Computed values

Crystal & Symmetry & Theory & Volume per atom [Å3/atom] \\
\hline
InZr3N5 & Cm & r2SCAN & 14.0 \\
NiCuYS4 & P4_122, No. 91 & r2SCAN+rVV10 & 18.7 \\
Re2MoTi & Fm-3m, No. 225 & r2SCAN & 15.1 \\
GaFeB & P2/c, No. 13 & r2SCAN & 11.3 \\
GaSiO5B & P2_1/c, No. 14 & r2SCAN & 12.0 \\
Ni2CoGe2 & Pbcm, No. 57 & r2SCAN & 12.3 \\
RuCrO4 & Cmmm, No. 65 & r2SCANh & 10.1 \\
Co7Ge & Pm-3, No. 200 & r2SCAN & 11.3 \\
Mg6CuLiO8 & Fm-3m, No. 225 & r2SCAN+U & 9.1 \\
AlInNi2O5 & C2/m, No. 12 & r2SCAN+U & 10.6 \\
BeCu2O4 & Fd-3m, No. 227 & r2SCAN+U & 8.7 \\
Zn2GeN2 & Pc, No. 7 & r2SCAN & 13.3 \\